YIn2ScN4 in P3m1, No. 156
functional: PBEsol
lowest zone-centre optic mode frequency (negative when imaginary): 76.57 cm⁻¹

Sr2HfMnO6 in P4/mmm
functional: PET-OMat-S (machine-learned potential)
remark: not the ground state
lowest zone-centre optic mode frequency (negative when imaginary): 73.75 cm⁻¹

NiPdIr2Si4 in Pm, No. 6
functional: MACE-MPA-0 (machine-learned potential)
lowest zone-centre optic mode frequency (negative when imaginary): 79.33 cm⁻¹

ordered Hf0.5Zr0.5O2 in P21/m, No. 11
functional: PBEsol
lowest zone-centre optic mode frequency (negative when imaginary): 20.36 cm⁻¹
average electronic part of the relative permittivity: 3.145
polarization-averaged long-wavelength refractive index: 1.774